gaseous Fe(C2H4)(CO)3, name: tricarbonyl(ethylene)iron / ωB97M-V//ωB97X-D3(BJ) / Fe 3d character of the excess-electron orbital in the relaxed anion 65 % / C 2p character of the excess-electron orbital in the relaxed anion 13 % / C 2s character of the excess-electron orbital in the relaxed anion 9 % / O 2p character of the excess-electron orbital in the relaxed anion 6 % / added-electron orbital character not attributable to occupied free-atom shells (geometry-optimized anion) 5 % / RMS radius of the excess-electron orbital in the relaxed anion 1.4 angstrom
gaseous FeI(CO)2, name: dicarbonyliodoiron / ωB97M-V//ωB97X-D3(BJ) (remark: spin-contaminated) / Fe 3d character of the excess-electron orbital in the relaxed anion 49 % / C 2p character of the excess-electron orbital in the relaxed anion 30 % / O 2p character of the excess-electron orbital in the relaxed anion 17 % / RMS radius of the excess-electron orbital in the relaxed anion 1.6 angstrom
gaseous FeCpH(CO)2, name: dicarbonyl(cyclopentadienyl)hydridoiron / ωB97M-V//ωB97X-D3(BJ) / Fe 3d character of the excess-electron orbital in the relaxed anion 56 % / C 2p character of the excess-electron orbital in the relaxed anion 24 % / C 2s character of the excess-electron orbital in the relaxed anion 12 % / added-electron orbital character not attributable to occupied free-atom shells (geometry-optimized anion) 5 % / RMS radius of the excess-electron orbital in the relaxed anion 1.7 angstrom
gaseous Fe(allyl), name: (allyl)iron / ωB97M-V//ωB97X-D3(BJ) / Fe 3d character of the excess-electron orbital in the relaxed anion 74 % / Fe 4s character of the excess-electron orbital in the relaxed anion 22 % / RMS radius of the excess-electron orbital in the relaxed anion 1.3 angstrom